DFT results

Q: What does PBEsol on r²SCAN+rVV10 geometries give for a freestanding (110)-oriented nonpolar Pbcn ZrO₂ thin film with a thickness of 6 cation layers (Miller indices referred to a 5.0 × 5.6 × 5.2 Å cell, clean surface, symmetry-constrained) (remark: not checked against measurements)?
A: The polymorph energy of the bulk from which the slab was cut, measured from the monoclinic (P21/c) bulk is 159.5 meV per cation.

Task: estimate the LDA on r²SCAN+rVV10 geometries result for a freestanding (010)-oriented nonpolar Pbcn HfO₂ thin film with a thickness of 6 cation layers (Miller indices referred to a 4.9 × 5.7 × 5.2 Å cell, 1 H₂O adsorbed per 25 Å² surface cell on each side) (remark: not checked against measurements).
Answer: polymorph energy of the bulk from which the slab was cut, measured from the monoclinic (P21/c) bulk 184.9 meV per cation